r2SCAN+rVV10 run on Cs2HgGeS4 (C2) finished: electron DOS effective mass = 0.56 m_0, electron effective density of states (Nc) at 300 K = 1e+19 cm⁻³, splitting between the lowest and second-lowest conduction bands = 1.17 eV, hole effective mass mh* = 4.0 m_0, hole density-of-states effective mass = 5.9 m_0, effective density of states for holes at T = 300 K = 3.6e+20 cm⁻³
r2SCAN+rVV10 run on KLi2AsBr6 (R-3) finished: mh (∥ ab) = 2.3 m_0
r2SCAN run on La2Ru2Si (C2/c) finished: Ru quadrupolar coupling magnitude = 157 MHz, max. NQR freq. (Ru) = 42.7 MHz, silicon electric field gradient (Vzz) = -3.14 ×10²¹ V/m², electric field gradient asymmetry η at the silicon nucleus = 0.65
r2SCAN run on Ba5PdAu2O (Cmc2_1) finished: product of resistivity and electron mean free path along the least favourable axis = 70.0 ×10⁻¹⁶ Ω m²
r2SCAN run on Zr4Co3Ga16 (P4/mmm) finished: average volume of zirconium atoms by Bader partitioning = 14.9 Å³, average volume of cobalt atoms by Bader partitioning = 13.5 Å³, average volume of gallium atoms by Bader partitioning = 16.6 Å³
r2SCAN run on Sr2YPdO6 (P2_1/c) finished: plasma energy = 1.13 eV, Fermi velocity vF (rms) = 1.12 ×10⁵ m/s, interconnect figure of merit ρλ = 46.3 ×10⁻¹⁶ Ω m², plasma frequency along the direction where it is lowest = 1.07 eV, Drude plasma energy (maximum over directions) = 1.20 eV, resistivity–mean free path product along the best axis = 43.0 ×10⁻¹⁶ Ω m²
r2SCAN run on Cu2InRuO6 (P-1) finished: incompressibility = 124 GPa
r2SCAN+rVV10 run on Ca3SbP (Pmmn) finished: first-neighbor distance r(Ca–P) = 2.88 Å, first-neighbor distance r(Ca–Sb) = 3.02 Å
r2SCAN+U+rVV10 run on K5V3Cl12 (P-62m) finished: V magnetic moment = 2.27 Bohr magnetons
r2SCAN+rVV10 run on TlTbSe2 (R-3m) finished: per-atom electron population of the occupied Tl(6s) states = 1.9, VBM-referenced center of mass of the occupied Tl 6s partial DOS = -4.98 eV, per-atom electron population of the occupied Tl(6p) states = 0.9, per-atom electron population of the occupied Tb(5d) states = 1.8, per-atom electron population of the occupied Se(4p) states = 4.6, VBM-referenced center of mass of the occupied Se 4p partial DOS = -2.70 eV
r2SCAN+rVV10 run on AuPSe4 (P-1) finished: energy separation between the two highest valence bands = 0.42 eV
r2SCAN run on SrHfZn4 (P6/mmm) finished: per-atom electron population of the occupied Hf(5d) states = 4.0, centre of gravity of the occupied Hf 5d states with respect to the Fermi energy = -2.05 eV, per-atom electron population of the occupied Zn(3d) states = 9.9, centre of gravity of the occupied Zn 3d states with respect to the Fermi energy = -7.37 eV